## Cu₇S₅SeTe in R3m
PET-OMat-S (machine-learned potential) results
lowest zone-center optical phonon frequency (negative if imaginary): 20.15 cm⁻¹

## BeZnTe2 in P-4m2, -1.5% biaxial strain in the (001) plane
DFT (PBEsol) results
lowest zone-center optical phonon frequency (negative if imaginary): 72.68 cm⁻¹
direction-averaged optical dielectric constant: 8.260
polarization-averaged long-wavelength refractive index: 2.874